Computed values

Compound & Symmetry & Case & Functional & Remark & Result \\
\hline
TaNbC2 & I41/amd & (001) surface, 6.7 Å film & r²SCAN+SOC & doubtful: it includes the strain energy of another functional's geometry & E$_{surf}$ 1.61 J m⁻² \\
tetragonal MnCo$_3$Ga$_4$ & P4/mmm & iron on the cobalt site ($\mathrm{Fe_{Co}}$) (8-fold site), on 1 of 12 sublattice sites & DFT (r2SCAN) & doubtful & unit-cell parameter a 2.875 Å; c 11.84 Å; average distance from the dopant site to its 8 nearest neighbors 2.480 Å; relative variation of the volume per atom 0.352 % \\